Computed values

With r²SCAN+rVV10, we obtain for CaFeO2Br (Cmcm) a net magnetic moment μ of 0.00 μB per atom.
With HSEsol, we obtain for cubic perovskite RbSnBr3 (Pm-3m) a calculated minimum direct energy gap of 0.59 eV, a calculated SOC-corrected band gap of 0.20 eV, a theoretical density of 3.86 g/cm³ and a decomposition energy ΔEd (compound minus competing phases) of 43 meV per atom.
Calculations on NbReO6 (niobium rhenium oxide) (P2_1/m) with r²SCAN yield a ΔEf of -2.19 eV/atom.
With r²SCAN, we obtain for Mn3CN (I4mm) a ΔEf of -0.27 eV/atom.